{"formula": "KEuP4O12", "sg": "P21", "xc": "r2SCAN meta-GGA", "electrons per atom (filled shells, P 3p)": 1.1, "band centre from the valence band top (filled shells, P 3p) [eV]": -5.70, "electrons per atom (filled shells, O 2p)": 5.0, "band centre from the valence band top (filled shells, O 2p) [eV]": -2.86}
{"formula": "Sn₅Co₆Y₃", "sg": "Immm, no. 71", "xc": "r2SCAN meta-GGA", "states at Fermi level with spin-orbit coupling [per eV per atom]": 0.64}
{"formula": "PdLi₂Sb", "sg": "F-43m, no. 216", "xc": "r2SCAN meta-GGA", "shear modulus [GPa]": 31.7, "Young's modulus [GPa]": 83.0, "Poisson ratio": 0.31, "density [g/cm³]": 6.30, "hydrostatic bulk modulus [GPa]": 73.2, "universal anisotropy index": 3.6}
{"formula": "RuCuAgO₄", "sg": "Imma, no. 74", "xc": "r2SCAN+U", "field gradient Vzz (Ag) [×10²¹ V/m²]": -4.94, "field gradient's asymmetry (Ag)": 0.69, "field gradient Vzz (Cu) [×10²¹ V/m²]": -10.1, "field gradient's asymmetry (Cu)": 0.42, "quadrupole coupling size (Cu) [MHz]": 53.8, "highest NQR line (Cu) [MHz]": 27.7}
{"formula": "Bi2NiRuO8", "sg": "Cmmm", "xc": "r2SCAN+U", "energy above hull [meV/atom]": 55, "density [g/cm³]": 8.01, "formation energy with spin-orbit coupling [eV/atom]": -1.025}
{"formula": "Ta₂Zr₃C₅", "sg": "R-3m, no. 166", "xc": "r2SCAN meta-GGA", "permittivity at 633 nm (ε1)": 4.0, "permittivity at 633 nm (ε2)": 5.9}
{"formula": "C₁₈H₃₀O₂₄Zn₃", "sg": "C2, no. 5", "xc": "r2SCAN+rVV10", "bulk over shear modulus": 2.39, "longitudinal sound speed [km/s]": 5.48, "transverse sound speed [km/s]": 2.84, "mean sound speed [km/s]": 3.18, "Debye temperature [K]": 459, "minimum lattice thermal conductivity [W/(m K)]": 1.5}
{"formula": "K2GeAs2", "sg": "Ibam", "xc": "r2SCAN+rVV10", "quadrupole coupling size (Ge) [MHz]": 3.57, "highest NQR line (Ge) [MHz]": 0.578, "field gradient Vzz (As) [×10²¹ V/m²]": -22.4, "field gradient's asymmetry (As)": 0.75, "quadrupole coupling size (As) [MHz]": 168, "highest NQR line (As) [MHz]": 91.8}
{"formula": "C₅H₆N₂", "sg": "P2₁2₁2₁, no. 19", "xc": "r2SCAN+rVV10 shifted to the HSE06 gap", "onset of direct absorption at 1 per μm [eV]": 4.62, "calculated onset above band gap [eV]": 0.01, "onset of direct absorption at 10 per μm [eV]": 4.71, "direct absorption at 589 nm [per μm]": 0.00, "efficiency of an ideal solar cell 0.5 μm thick by direct absorption [%]": 0.0}
{"formula": "In2CrF5", "sg": "P-1", "xc": "r2SCAN+U", "electrons per atom (filled shells, In 5s)": 1.6, "band centre from the valence band top (filled shells, In 5s) [eV]": -2.93, "electrons per atom (filled shells, In 5p)": 0.7, "band centre from the valence band top (filled shells, In 5p) [eV]": -4.36, "electrons per atom (filled shells, Cr 3d)": 3.9, "band centre from the valence band top (filled shells, Cr 3d) [eV]": -4.37}
{"formula": "HfMnF₆", "sg": "R-3, no. 148", "xc": "GW (G0W0@r2SCAN)", "calculated least direct gap [eV]": 8.20, "calculated band gap with spin-orbit coupling [eV]": 8.19, "quasiparticle weight at valence top": 0.78, "quasiparticle weight at conduction bottom": 0.86}
{"formula": "CuSbAsO6", "sg": "C2/c", "xc": "r2SCAN+U", "quadrupole coupling size (Sb) [MHz]": 124, "highest NQR line (Sb) [MHz]": 33.4, "field gradient Vzz (As) [×10²¹ V/m²]": 5.64, "field gradient's asymmetry (As)": 0.26, "quadrupole coupling size (As) [MHz]": 42.4, "highest NQR line (As) [MHz]": 21.4}